Calculations on In4B4As3Sb5 (space group No. 25) ([100] axis strained uniaxially by -1.5%) with DFT (PBEsol) yield a N(E) within ~0.4 eV of E_F of 0.222 states/eV per atom, a strain energy of 0.460 meV per atom and an axial stress under uniaxial loading (tensile positive) of -0.152 GPa.
With MACE-MPA-0 (machine-learned potential), we obtain for WRu3 (space group No. 221) (at the lattice parameters of NbRu3) a polycrystalline longitudinal sound velocity of 6.109 km s⁻¹, an isotropic aggregate V_S of 3.557 km s⁻¹ and a θ_D from elastic constants of 475.6 K.
With GFN1-xTB (tight binding), we obtain for WMoSe4 (space group No. 187) ((0001) in-plane biaxial strain of -1.2%) an electron band mass of 0.70 m_e.
Calculations on high quartz (SiO2) (at 9 gigapascals) with CHGNet 0.3.0 (machine-learned potential) yield an enthalpy difference with respect to the P3121 structure of 85.15 meV per atom.
Calculations on LaBi2O4Cl (space group No. 123) (at the lattice parameters of YBi2O4Cl) with DFT (PBEsol) yield an electron band mass of 0.25 m_e.
Calculations on Fe5CoNi2B8 (space group Pm) with DFT (PBEsol) yield a N(E) within ~0.4 eV of E_F of 0.626 states/eV per atom, a spin polarization near the Fermi level of -48.61 % and a largest on-site spin moment of 0.995 Bohr magnetons.
Calculations on PdCoNi6 (space group P4/mmm) with PET-OMat-S (machine-learned potential) yield a stiffness matrix element C44 of 118.5 GPa, a ν (Hill average) of 0.305, a polycrystalline longitudinal sound velocity of 5.741 km s⁻¹, an isotropic aggregate V_S of 3.038 km s⁻¹ and a θ_D from elastic constants of 449.2 K.
With DFT (PBE), we obtain for In2GaAl3P6 (space group No. 8) a mean P-site bond distance (CN = 4) of 2.449 Å.
With DFT (r2SCAN), we obtain for CaLaNiO4 (space group No. 63) a largest on-site spin moment of 1.020 Bohr magnetons.
With DFT (PBEsol), we obtain for tetragonal PbTiO3 (space group No. 99) a calculated E_g of 1.65 eV.
With DFT (LDA), we obtain for SnGeSi4 (space group No. 156) ([1-100] axis strained uniaxially by +0.75%) a strain energy of 0.536 meV per atom and an axial stress under uniaxial loading (tensile positive) of 1.044 GPa.
With PET-MAD-S 1.6 (machine-learned potential), we obtain for wurtzite SiGe (space group P63mc) a V/N of 21.4 Å^3/atom.
Calculations on CrGaF5 (space group No. 71) ((010) in-plane biaxial strain of +1.5%) with DFT (PBEsol) yield a calculated E_g of 0.00 eV.
With PET-OMAD-S (machine-learned potential), we obtain for SrAl2HfO6 (space group No. 123) (at 6 gigapascals) (remark: without LO-TO splitting) a highest-frequency Γ mode without LO–TO splitting of 875 cm-1.
Calculations on Si3H (space group No. 164) ((0001) in-plane biaxial strain of +2%) with DFT (LDA) (remark: without LO-TO splitting) yield a highest-frequency Γ mode without LO–TO splitting of 2161 cm-1.
Calculations on a two-dimensional (2D) nanosheet of HfSTe (strained -0.5% along both in-plane axes) with DFT (PBE) yield a N(E) within ~0.2 eV of E_F of 0.203 states/eV per atom, a strain energy of 0.557 meV per atom and an average in-plane stress (tensile positive) of -0.387 N/m.